Computed values

initially clean anatase TiO2(001) after adsorption of 10.9 HBr/nm² (1.28 nm^2 surface supercell) was studied in r2SCAN+rVV10 (remark: a lower structure may exist; a rebuilt layer, which a real surface needn't reach; from a provisional projection; the starting surface has a lower form), where its average ICOHP per intact Ti–O backbond prior to modification, for raised surface Ti coordinated to 3 added Br equals -4.18 eV and its ICOHP on the modified surface averaged over the intact backbonds to O neighbors of a raised surface Ti bearing 3 added Br equals -7.16 eV.